Calculated properties

C13H13BrN2O4 (space group P-1) / r²SCAN + spin-orbit coupling / VB spin splitting: 0.00 meV / linear-in-k valence-band spin-splitting parameter: 0.00 eV Å / spin-orbit-induced spin splitting in the conduction band: 0.00 meV / CB spin-splitting coefficient α: 0.00 eV Å
Sc2Co17 (space group R-3m) / r2SCAN / μ0M: 1.45 T / spin polarisation at the Fermi level: -63 %
Ag2Pd(NO2)4 (space group P21/c) / r2SCAN / effective mass of electrons along the crystallographic a axis: 3.1 m_e / effective electron mass along c*: 9.8 m_e / conduction-band effective mass along b: 12 m_e
Ba5Sr4Ca4 (space group Cm) / r2SCAN / first-neighbor distance r(Ca–Ca): 3.77 Å / Sr–Ca nearest-neighbor distance: 4.00 Å / Ba–Ca nearest-neighbor distance: 4.14 Å / first-neighbor distance r(Ba–Ba): 4.36 Å
Y8GaGe3Se4 (space group R-3m) / r²SCAN+rVV10 / lightness (L*): 65 / colour parameter a*: 1 / CIELAB b* (+ yellow, − blue): 2 / C*: 2
La3BiPN (space group P21/m) / r²SCAN+rVV10 / volume per atom: 30.6 Å³/atom
Ba4N2BrCl (space group R-3m) / r²SCAN+rVV10 shifted to the HSE06 gap / computed absorption edge offset above Eg: 0.46 eV / optical absorption edge at 10 μm⁻¹ (direct transitions only): 2.97 eV / direct optical absorption coefficient α at λ = 589 nm: 0.20 per μm / η_max of an ideal 0.5 μm thick solar cell (direct transitions only): 13.5 %
Au4PbP10 (space group R3m) / r2SCAN / average electron effective mass: 0.25 m_e
Cu2CdGeTe2Se2 (space group C2) / r²SCAN+rVV10 / mean net atomic charge of Cu from Bader analysis: 0.32 e / mean net atomic charge of Cd from Bader analysis: 0.68 e / mean net atomic charge of Ge from Bader analysis: 0.68 e / mean net atomic charge of Te from Bader analysis: -0.35 e / mean net atomic charge of Se from Bader analysis: -0.65 e
Mg3IO6 (space group R-3) / r2SCAN / splitting of the top two valence bands: 2.12 eV
BaCu4Zn9 (space group I4/mcm) / r2SCAN / imaginary dielectric function ε2 (interband only) at 3 eV: 13 / imaginary dielectric function ε2 (interband only) at 5 eV: 4.6
Ag3PuBr7 (space group Cm) / r²SCAN+rVV10 shifted to the HSE06 gap / static index of refraction (electronic only): 2.23 / electronic contribution to the dielectric constant: 4.95 / 589 nm refractive index: 2.13 / Δn(λ → ∞): 0.248 / birefringence (λ = 589 nm): 0.296 / optical absorption edge at 1 μm⁻¹ (direct transitions only): 1.13 eV
NiRuAs4 (space group P2/m) / r2SCAN / formation energy: -0.32 eV atom⁻¹
La5SbTe4 (space group I4/mmm) / r²SCAN+rVV10 / imaginary dielectric function ε2 (interband only) at 0.5 eV: 8.8 / imaginary dielectric function ε2 (interband only) at 0.75 eV: 2.6 / imaginary dielectric function ε2 (interband only) at 1 eV: 1.8 / imaginary dielectric function ε2 (interband only) at 1.25 eV: 2.1 / imaginary dielectric function ε2 (interband only) at 1.5 eV: 2.9 / imaginary dielectric function ε2 (interband only) at 2 eV: 4.4
Y2NbFeSi2 (space group P-4m2) / r2SCAN / Y 4d partial density of states at the Fermi level per eV per Y atom: 0.60 / Nb 4d partial density of states at the Fermi level per eV per Nb atom: 1.17 / Fe 3d partial density of states at the Fermi level per eV per Fe atom: 0.61 / Si 3p partial density of states at the Fermi level per eV per Si atom: 0.17
Pd3AuBi2Sb6 (space group R-3) / r2SCAN / imaginary dielectric function ε2 (interband only) at 3 eV: 16 / imaginary dielectric function ε2 (interband only) at 5 eV: 5.5